Simulation summary

Calculations on intermetallic CaIrRuSn2 in I-4m2 with PBEsol yield a volume of 21 Å³ per atom.
With rVV10, we obtain for InGe2SbSe5 in P3m1 a volume of 26 Å³ per atom.
Calculations on CuBiTe (copper bismuth telluride) in Pmn21 with BEEF-vdW yield a volume of 27 Å³ per atom.
Calculations on InSiCN in P3m1 with PBEsol yield a volume of 13 Å³ per atom.